Simulation summary

According to PBEsol+DMFT, WCrCo6 intermetallic [Pmm2] has a largest lasting magnetic moment of any d shell in the paramagnetic regime of 0.427 μB, a largest instantaneous d-shell moment m_inst of 2.181 μB and a mass enhancement m*/m of 1.635.
According to TPSS, ordered MgIn0.75Ga0.25 [P4/mmm] has an average DOS within approximately ±0.2 eV of the Fermi level of 0.365 states/eV per atom.
At the PET-OMAD-S (machine-learned potential) level, ordered Cs1.5Rb0.25K0.25CuP [Cm] shows a formation energy from the elements of -0.29 eV/atom.
At the r²SCAN+D3(BJ) level, S1 Sb2 Se2 [P-3m1] (in the unit cell of In2SSe2) shows an average nearest-neighbor distance ⟨d_NN⟩ of 2.773 Å and a mean Sb-site bond distance (CN = 6) of 2.802 Å.